Simulation summary

[HSE06] RbTl3La2In2O8 [C2/m] (remark: doubtful: the cell and its end members may not have kept one structure): alloy formation enthalpy from the P2/m parent compounds Rb2LaInO4 and Tl2LaInO4 = 1.430 meV per atom